Computed values

Within r2SCAN with HSE06 band edges, beryllium telluride (110) with a Ru$_2$Si overlayer (remark: this method failed a lab check: a barrier's change between two contacts on one III–V crystal; this method failed a lab check: a barrier's change between two nitrides or other such compounds on Si or Ge) is found to have a Schottky barrier height for electrons of 1.31 eV and a Schottky barrier height for holes of 1.10 eV. Within r2SCAN+rVV10 with HSE06 band edges, the chromium(111)/hexagonal cadmium sulfide (0001)B interface, lattice match 2 (remark: this method failed a lab check: a barrier's change between two metals on one substrate) is found to have a Schottky barrier height for electrons of 0.228 eV and a Schottky barrier height for holes of 1.96 eV. Within r2SCAN with hybrid band edges, amorphous Ho$_{0.6}$Al$_{0.4}$O$_{1.5}$/gallium nitride (remark: a learned potential made the glass; this method failed a lab check: barrier for electrons; 4f levels left out) is found to have a ΔE$_c$ (barrier for electrons) of 1.82 eV. gallium phosphide (100) with a calcium overlayer was studied in r2SCAN with HSE06 band edges (remark: this method failed a lab check: a barrier's change between two contacts on one III–V crystal; this method failed a lab check: a barrier's change between two nitrides or other such compounds on Si or Ge), where its Schottky barrier height for electrons equals 0.696 eV and its Schottky barrier height for holes equals 1.54 eV. Within r2SCAN with HSE06 band edges, InAlAs$_2$(001) with a zirconium monosilicide overlayer (remark: this method failed a lab check: a barrier's change between two contacts on one III–V crystal; this method failed a lab check: a barrier's change between two nitrides or other such compounds on Si or Ge) is found to have a Schottky barrier height for electrons of 0.535 eV and a Schottky barrier height for holes of 0.825 eV. Pm-3m RuAl(100) on C2/m Y2Si2O7(110), fit 2 was studied in r2SCAN+rVV10 with HSE06 band edges (remark: this method failed a lab check: a barrier's change between two metals on one substrate), where its Schottky barrier height for electrons equals 2.44 eV and its Schottky barrier height for holes equals 4.18 eV. the discandium carbide (01$\bar{1}$1)/yttrium orthosilicate (10$\bar{1}$) interface was studied in r2SCAN+rVV10 with HSE06 band edges (remark: this method failed a lab check: a barrier's change between two metals on one substrate), where its Schottky barrier height for electrons equals 1.32 eV and its Schottky barrier height for holes equals 5.24 eV. Within r2SCAN+rVV10 with HSE06 band edges, the NdGa$_2$(10$\bar{1}$2)/Cu$_2$CdSiTe$_4$(001) interface (remark: this method failed a lab check: a barrier's change between two metals on one substrate; 4f levels left out) is found to have a Schottky barrier height for electrons of 0.758 eV and a Schottky barrier height for holes of 0.381 eV. the platinum(111)/GaO$_2$H(100) interface was studied in r2SCAN+rVV10 with HSE06 band edges (remark: this method failed a lab check: a barrier's change between two metals on one substrate), where its Schottky barrier height for electrons equals 1.67 eV and its Schottky barrier height for holes equals 3.85 eV. indium phosphide (100) with an iridium oxide overlayer was studied in r2SCAN with HSE06 band edges (remark: this method failed a lab check: a barrier's change between two contacts on one III–V crystal; this method failed a lab check: a barrier's change between two nitrides or other such compounds on Si or Ge), where its Schottky barrier height for electrons equals 0.370 eV and its Schottky barrier height for holes equals 0.967 eV. the nickel(100)/magnesium aluminate (100) interface was studied in r2SCAN+rVV10 with HSE06 band edges (remark: this method failed a lab check: a barrier's change between two metals on one substrate), where its Schottky barrier height for electrons equals 3.09 eV and its Schottky barrier height for holes equals 4.18 eV. Within r2SCAN+rVV10 with HSE06 band edges, the ScNi$_2$(111)/tin tungstate (010) interface (remark: this method failed a lab check: a barrier's change between two metals on one substrate) is found to have a Schottky barrier height for electrons of -0.00790 eV and a Schottky barrier height for holes of 1.79 eV.